First-principles data

Compound, Space group, Theory, Remark, Result
film of Pt (110) (Fm3̄m) on CsPbBr₃ (010) (Pnma), -, r²SCAN+rVV10 with HSE06 band edges, this method failed a lab check: a barrier's change between two metals on one substrate, hole barrier 0.600 eV
AgTa gate electrode on amorphous ZrO₂, -, DFT-r2SCAN, a learned potential made the glass; this method failed a lab check: effective work function on HfO₂, effective work function 3.87 eV
Pb₃Cd₄Te₅F₄, P4̄m2, derived from HSE06 and from an estimate of the branch point (r²SCAN+rVV10), -, shifted height of the branch point above the valence-band top 0.58 eV
KF (100) (Fm3̄m)/AgI (110) (F4̄3m) junction, -, r²SCAN+rVV10, -, work of separation 0.170 J/m²; shortest distance across 2.31 Å; interface dipole -1.17 eV
Fm-3m CaF2(110) on F-43m TmNiSb(110), -, r²SCAN+rVV10 with HSE06 band edges, 4f levels left out, valence offset (film less substrate) -7.58 eV; conduction offset (film less substrate) 1.53 eV
Ti₅Si₃ (101̄0) (P6₃/mcm)/Ni₂Si (001) (Pnma) junction, -, r²SCAN+rVV10, -, work of separation 4.71 J/m²; shortest distance across 2.29 Å; contact potential -0.774 eV
Pm-3m KMgF3(100) on I41/a SrWO4(001), -, r²SCAN+rVV10, -, work of separation 0.953 J/m²; shortest distance across 2.16 Å; interface dipole 0.623 eV
BiGaHf2O8, P2, DFT-r2SCAN, -, energy of formation -2.54 eV per atom
LaPd gate electrode on amorphous HfO₂, -, DFT-r2SCAN, a learned potential made the glass, work function of the parted electrode 2.60 eV; unrelaxed work of separation 2.83 J/m²
film of ScSe (100) (Fm3̄m) on K₂S (111) (Fm3̄m), -, r²SCAN+rVV10 with HSE06 band edges, this method failed a lab check: a barrier's change between two metals on one substrate, electron barrier 2.31 eV; hole barrier 1.05 eV
SrF₂ (111) (Fm3̄m)/RbLuSe₂ (0001) (R3̄m) heterostructure, -, r²SCAN+rVV10 with HSE06 band edges, -, valence offset (film less substrate) -7.04 eV; conduction offset (film less substrate) -0.624 eV
LaPt on amorphous ZrO2, -, DFT-r2SCAN, a learned potential made the glass; this method failed a lab check: effective work function on HfO₂, effective work function 3.49 eV